PBE0-D3(BJ)//ωB97X-D3(BJ) run on the reactant complex of the gas-phase reaction Ru(C2H5)Cp(CO) + C6H5OH → RuH(OC6H5)(C2H5)Cp(CO), singlet; second reactant: a molecular model of a phenolic hydroxyl; surface modeled: an oxidised carbon mask, or a resist (remark: not checked against measurements) finished: relative enthalpy at 298 K (vs. separated reactants) = -33.8 kJ mol⁻¹
PBE0-D3(BJ)//ωB97X-D3(BJ) run on post-reaction complex of the silylation SnCl2 + Si2H6 → Sn(SiH3)Cl + SiH3Cl in the gas phase, 2S+1 = 1 (remark: not checked against measurements) finished: relative enthalpy at 298 K (vs. separated reactants) = 12.1 kJ mol⁻¹
r²SCAN-D4//ωB97X-D3(BJ) (ωB97X-V for some structures) run on an intermediate of the gas-phase ligand exchange Ni(tmeda)Cl2 + BH3 → NiH(tmeda)Cl + BH2Cl, triplet, with both the old and the new bonds; tmeda: tetramethylethylenediamine (remark: not checked against measurements) finished: relative enthalpy at 298 K (vs. separated reactants) = -99.5 kJ mol⁻¹
r²SCAN-D4//ωB97X-D3(BJ) run on pre-reaction complex of the gas-phase ligand exchange Al(CH3)2Cl + SiH2Cl2 → AlH(CH3)Cl + SiHCl2CH3, 2S+1 = 1 (remark: not checked against measurements) finished: relative enthalpy at 298 K (vs. separated reactants) = -30.5 kJ mol⁻¹
PW6B95-D3(BJ)//ωB97X-D3(BJ) run on the product complex of the gas-phase ligand exchange WO2Cl2 + AlH3 → WH(O)2Cl + AlH2Cl, singlet (remark: not checked against measurements) finished: relative enthalpy at 298 K (vs. separated reactants) = -155.6 kJ mol⁻¹
r²SCAN-D4//ωB97X-D3(BJ) run on product complex of the gas-phase ligand exchange Ru(Me-amd)2(CO)2 + BH3 → RuH(Me-amd)(CO)2 + BH2N(C(CH3)(NCH3))(CH3), singlet; Me-amd: N,N'-dimethylacetamidinate (remark: not checked against measurements) finished: relative enthalpy at 298 K (vs. separated reactants) = -302.7 kJ mol⁻¹
r²SCAN-D4//ωB97X-D3(BJ) run on an intermediate of the gas-phase ligand exchange Mo(CH2CHCH2)Cp(CO)2 + AlCl3 → Mo(CH2CHCH2)Cl(CO)2 + AlCpCl2, singlet, with both the old and the new bonds (remark: not checked against measurements) finished: relative enthalpy at 298 K (vs. separated reactants) = -5.1 kJ mol⁻¹
PW6B95-D3(BJ)//ωB97X-D3(BJ) run on post-reaction complex of the ligand exchange ScCl3 + SiH2I2 → ScCl2I + SiH2ClI in the gas phase, 2S+1 = 1 (remark: not checked against measurements) finished: relative enthalpy at 298 K (vs. separated reactants) = -72.6 kJ mol⁻¹
r²SCAN-D4//ωB97X-D3(BJ) run on reactant complex (RC) for Si(OCH3)3(CH2CH2CH3) + Si(CH3)(OSiH3)3 → Si(CH3)(OCH3)2(CH2CH2CH3) + Si(OCH3)(OSiH3)3 in the gas phase, singlet; second reactant: a molecular model of a methyl; surface modeled: a low-k organosilicate (remark: not checked against measurements) finished: relative enthalpy at 298 K (vs. separated reactants) = -27.9 kJ mol⁻¹
r²SCAN-D4//ωB97X-D3(BJ) run on reactant complex of the gas-phase oxidative addition Ru(chd)(CO)2 + H2O → RuH(chd)(OH)(CO)2, singlet; chd: 1,3-cyclohexadiene (remark: not checked against measurements) finished: relative enthalpy at 298 K (vs. separated reactants) = -54.0 kJ mol⁻¹
r²SCAN-D4//ωB97X-D3(BJ) run on product complex of the gas-phase protolysis Rh(C2H4)2Cp + CH3OH → Rh(C2H4)2(CH3O) + CpH, 2S+1 = 1 (remark: not checked against measurements) finished: relative enthalpy at 298 K (vs. separated reactants) = 77.4 kJ mol⁻¹
PW6B95-D3(BJ)//ωB97X-D3(BJ) run on reactant-side complex (gas-phase insertion, TaBr5 + SiF2 → Ta(SiBrF2)Br4), 2S+1 = 1 (remark: not checked against measurements) finished: relative enthalpy at 298 K (vs. separated reactants) = -45.2 kJ mol⁻¹